First-principles data

r2SCAN on r2SCAN+rVV10 geometries gives the 6-cation-layer CeO2(111) slab (fluorite, Fm-3m) in vacuum (1×2 lateral cell (102 Å²), no adsorbates, 1 substitutional Zr at Ce sites, dopants in cation layer 1 from the surface) (remark: the same calculation in r2SCAN+rVV10 missed its lab check) a segregation energy from the film's middle (negative if favorable) of 0.136 eV per Zr.
BEEF-vdW on rev-vdW-DF2 geometries predicts that an ordered monolayer of the phosphonic acid C12H24F3O3P (R-PO(OH)2 → RPO3H* + ½ H2, R = 12,12,12-trifluorododecyl) on bare Al(111) surface (remark: not checked against measurements; a thicker slab binds a little more weakly; a small difference, which magnifies errors) has a reaction energy per additional molecule as coverage goes from 3.63 to 4.15 nm⁻² (negative if favourable) of -2.8 eV and a reaction energy per additional molecule as coverage goes from 4.15 to 4.84 nm⁻² (negative if favourable) of -1.2 eV.
HSE06 on r2SCAN geometries gives a Ga atom (bonded to 5 O; to 4 O without the defect; 3.82 Å from the defect) at an O vacancy (charge +2; the missing O was bonded to 1 Ga and 3 Zn; nearest metals Ga at 2.0 Å, Zn at 2.1 Å, Zn at 2.6 Å, Zn at 2.7 Å and Ga at 3.2 Å) in non-crystalline Ga-Zn oxide of metal composition Ga:Zn = 1:5 (remark: such values missed their lab check; a learned potential made the glass) a gallium-71 quadrupolar coupling C_Q of 8.8 MHz.
ωB97X-D3(BJ) gives the homogeneous gas-phase step Al(N(CH3)2)3 + O ⟶ OH + Al(CH3NCH2)(N(CH3)2)2 a ΔS‡(298 K, 1 bar) from separated reactants on the triplet surface of -115.8 J/(mol K) and a ΔE_ZPE (triplet TS minus separated reactants) of -14.1 kJ mol⁻¹.
PBEsol + defect scattering theory gives O at a vacancy of Al near Al on Zr's site in Zr4Al3 (P6/mmm) (replacing one 2d Zr atom) (remark: not checked against measurements) an isotropic average of the dilute-limit defect resistivity per at.% of 58.1 μΩ cm per at.%.
r²SCAN predicts that an O atom (bonded to 1 In, 2 Ga and 1 Zn; 2.75 Å from the defect) at an O vacancy (charge 0; the missing O was bonded to 1 In and 2 Ga; nearest metals Ga at 1.4 Å, Ga at 1.5 Å, In at 3.3 Å, In at 3.4 Å and Ga at 3.5 Å) in amorphous phase of In-Ga-Zn-O with 1:2:1 cation stoichiometry (remark: such values missed their lab check; a learned potential made the glass; includes a lasting rearrangement of the glass) has a ¹⁷O C_Q of 3.11 MHz and a η (EFG) of 0.62.
r²SCAN predicts that oxygen vacancy near the a-La2O3/a-HfO2 interface (2.3 Å into the amorphous La2O3 from interface 1, total charge +1, reaction: H in the O vacancy → the vacancy + H on a nearby anion) (remark: one path at one site in one model; not checked against measurements) has an activation energy of the forward reaction of 2.07 eV, an activation energy for the reverse reaction, Ea,r of 0.11 eV and a reaction energy ΔEr (EFS − EIS) of 1.96 eV.
rev-vdW-DF2 predicts that solid Zr(C11H19O2)4 (C11H19O2 has SMILES CC(C)C(=O)C=C([O-])CC(C)(C)C) (molecular crystal, space group C2/c, 2 formula units per primitive cell, hypothetical packing copied from the Hf analogue) (remark: this method missed its lab check on differences between like compounds) has a ΔZPE of sublimation of -2.9 kJ mol⁻¹.
PBEsol gives the band of the rock of CH3 bonded to N (mixed with the antisymmetric N-C stretch of CH3 bonded to N; the 2nd highest in wavenumber of 4 such; 2 modes per cell) at the reacting site before the step O-H* + O-SiMe2(NMe2)* → (O)2SiMe2* + HNMe2 (earlier: SiMe2(NMe2)2 binds at O-H and loses NMe2 as HNMe2) on amorphous SiO2 with 4.1 OH/nm² (A_cell = 1.5 nm²) (remark: not checked against measurements; one small patch, and a learned potential made the glass) a surface-normal component of the infrared intensity per cell of 49 km/mol.
RPBE//rev-vdW-DF2 gives the reaction Zr(CH3O)(MeCp)2(CH3)* + H* → Zr(MeCp)2(CH3)* + CH3OH* on Al-terminated D023-ZrAl3(110) (remark: the saddle is only one stage's, and another may be higher; the barrier may be too low, as DFT didn't follow the whole path; DFT didn't follow the whole path) an activation energy relative to the separately adsorbed reactants of 1.76 eV.
r²SCAN predicts that an O atom (bonded to 4 In; 3.77 Å from the defect) at an O vacancy holding one H (charge +1; as H on metal; the missing O was bonded to 1 In and 2 Zn; nearest metals Zn at 1.9 Å, In at 1.9 Å, Zn at 2.4 Å, In at 3.4 Å and In at 3.5 Å) in non-crystalline In-Zn oxide of metal composition In:Zn = 2:1 (remark: such values missed their lab check; a learned potential made the glass) has a ¹⁷O C_Q of -2.61 MHz and a η (EFG) of 0.21.
r²SCAN predicts that a CaO(211) slab (No. 225) (O atom 0.57 Å beneath the outermost atom of a relaxed 1×1 slab, Ca–O-terminated on both sides, thickness 15.6 Å, interlayer spacing 0.98 Å at the cleavage plane) has an outward displacement from the ideal bulk position of -0.15 Å, a magnitude of the lateral shift from the unrelaxed bulk position of 0.01 Å, a QTAIM atomic charge of -1.49 e and a minimum O-Ca distance of 2.1 Å.
r2SCAN ΔSCF on r2SCAN+rVV10 geometries gives an O atom (in ClMoO2; bonded to Mo, and to Y of the surface) of reacted MoO2Cl2 (split into ClMoO2 (on O and Y) and Cl (on Y)) on fluorinated (111) surface of cubic bixbyite Y2O3 with 3.1 bridging F atoms per nm² (at a coverage of 0.52/nm²) (remark: its lab check passed, but had no case like this; other products may be lower) an O 1s initial-state shift vs. the substrate line of 2.43 eV.
r2SCAN+rVV10 predicts that the band of the antisymmetric Hf-O stretch of OH bonded to two Hf (mixed with the antisymmetric Hf-O stretch of O bonded to two Hf and Mo; 2 modes per cell) at the reacting site before the step O-H* + O-MoO2Cl* → (O)2MoO2* + HCl (earlier: MoO2Cl2 binds at O-H and loses Cl as HCl) on hydroxylated monoclinic HfO2(001), with 7.6 bridging OH per nm² (1.1 nm² cell) (remark: less sure, as it couples to atoms that were held) has a relative weight of the specified vibration in the band of 43 %.
r²SCAN gives one P atom captured by the Ru monovacancy in Al3Ru2 (No. 139) (P coordination: 4 Ru + 5 Al, one Al shifted from Al site to Ru site, includes vacancy creation, reference states: gaseous P2 for P, pure element for removed Ru) (remark: not checked against measurements) an E_sol (no ZPE) of -0.08 eV and a ZPE-corrected solution energy of -0.04 eV.
G0W0@ωB97X-D3(BJ)//ωB97X-D3(BJ) predicts that gaseous VH4 (name: vanadium tetrahydride) (remark: not checked against measurements) has an electron binding energy of occupied level 1, numbered downward from the highest with degenerate levels taken together of 9.9 eV, an electron binding energy of occupied level 2, numbered downward from the highest with degenerate levels taken together of 11.3 eV, an electron binding energy of occupied level 3, numbered downward from the highest with degenerate levels taken together of 11.4 eV, an electron binding energy of occupied level 4, numbered downward from the highest with degenerate levels taken together of 11.6 eV, an electron binding energy of occupied level 5, numbered downward from the highest with degenerate levels taken together of 11.8 eV and an electron binding energy of occupied level 6, numbered downward from the highest with degenerate levels taken together of 12.6 eV.
r²SCAN predicts that a Zn atom (bonded to 4 O; 3.38 Å from the defect) at an O vacancy holding one H (charge +1; as H on metal; the missing O was bonded to 3 In; nearest metals In at 1.9 Å, In at 2.3 Å, In at 2.6 Å, Zn at 3.3 Å and Zn at 3.3 Å) in non-crystalline In-Zn oxide of metal composition In:Zn = 1:1 (remark: such values missed their lab check; a learned potential made the glass; includes a lasting rearrangement of the glass) has a ⁶⁷Zn NMR quadrupolar coupling parameter C_Q of 22.0 MHz and a η (EFG) of 0.70.
r²SCAN predicts that rutile GeO2 (P42/mnm) containing 2.2×10²¹ cm⁻³ substitutional Cl on O sites (3.12% site fraction) (periodically repeated neutral dopants, lattice constants fixed at the undoped r2SCAN values, no SOC) (remark: not checked against measurements) has an electron–dopant scattering potential (rms matrix element × cell volume) for states 0.90 Å⁻¹ apart and 1.89 eV from the band edge of 52 eV Å³.
r2SCAN+rVV10 predicts that the previously adsorbate-free (110) face of rutile-structure SnO2 in which 2 bromine atoms take the place of each of 3.1 oxygen atoms per nm² (A = 1.29 nm² per surface cell) (remark: sensitive to the slab's thickness) has a mean atoms-in-molecules (AIM) charge by Bader partitioning for added Br with Sn coordination number 1 of -0.51 e and a r(Br-Sn), average bond length for added Br atoms bonded to 1 Sn of 2.518 Å.
r2SCAN+rVV10 predicts that the IrAl/Ga0.67Sc0.33N/IrAl stack in short circuit ((0001)-oriented wurtzite film, Al-terminated (001) electrodes) (8 cation planes thick, ordered alloy with zigzag chains of the rarer cation, CsCl-type IrAl strained to fit the film, abrupt single-domain model, at the interface that the polarization points away from) (remark: not checked against measurements) has an interplanar distance from the film's interfacial cation layer to the nearest electrode plane of 2.53 Å, a rumpling of the electrode's first atomic plane of 0.38 Å, an area-normalized Bader charge of the adjacent half-electrode of 6.99 e/nm², an average atoms-in-molecules (AIM) charge q(N) of the film's outermost nitrogen of -1.88 e and a max. height of film N above the film's terminating cation layer of 0.75 Å.
HISS gives F at an interstitial site in amorphous In-Ga oxide (In:Ga = 1:1 at. ratio) (remark: a learned potential made the glass; not checked against measurements; a lower hop is often missed; one hop doesn't show how mobile it is) a standard deviation over sites of the lowest single-hop barrier for F migration, charge -1 of 0.37 eV.
rev-vdW-DF2 predicts that an ordered monolayer of the alkene C9H10 (Si-H* + R-CH=CH2 → Si-CH2CH2R*, R = benzyl) on H/Si(111) (1 ML, on-top sites) (5.21 molecules/nm², 2 per cell) (remark: this kind of calculation missed its lab check; such tilts were far too large) has an average tail tilt angle from the surface normal of 32.5 deg.
HSE06 predicts that C in place of O with additional H near the interface of amorphous SiO2 atop amorphous InGaZnO4 in model 2 (at a depth of 3.7 Å in amorphous InGaZnO4 from interface 1) (remark: one site in one model; one charge is only metastable; the glass itself may hold the carrier; includes a wider rearrangement of the stack; an unsure charge correction; this method missed its lab check) has a defect level (+3/+2) above EV of a-InGaZnO4 of 3.11 eV.
HSE06 at r2SCAN's lattice gives a complex of a C-for-O substitution and a Si-for-Zr substitution (CO–SiZr) in monoclinic ZrO2 (No. 14) (charge state +3, 3-fold coordinated O site, C1 symmetry) an average distance between the defect C atom and 2 neighboring O atoms of 1.348 Å and an average distance between the defect Si atom and 2 neighboring O atoms of 1.725 Å.